Computed values

Crystal	Symmetry	Method	Result
hexagonal MgCo6SbAs3	P-6m2	r2SCAN	electrons per atom (filled shells, Co 3d) 8.0; band centre from the Fermi level (filled shells, Co 3d) -1.97 eV; electrons per atom (filled shells, Sb 5s) 1.5; band centre from the Fermi level (filled shells, Sb 5s) -11.10 eV; electrons per atom (filled shells, Sb 5p) 3.7; band centre from the Fermi level (filled shells, Sb 5p) -4.99 eV
LaMn3Ga4O12	Im-3	r2SCAN+U	electrons per atom (filled shells, Ga 4s) 0.5; band centre from the valence band top (filled shells, Ga 4s) -5.88 eV; electrons per atom (filled shells, Ga 4p) 0.7; band centre from the valence band top (filled shells, Ga 4p) -3.73 eV; electrons per atom (filled shells, O 2p) 5.0; band centre from the valence band top (filled shells, O 2p) -2.26 eV